Calculated properties

| formula | system | functional | remark | adsorption energy (negative if bound) [eV] |
|---|---|---|---|---|
| InMe3 adsorbed on α-cristobalite SiO2(101) with 4.9 single silanols per nm² | associative (non-dissociative) adsorption at 0.61 nm⁻² | rev-vdW-DF2//r2SCAN+rVV10 | the same calculation in r2SCAN+rVV10 missed its lab check | -0.69 |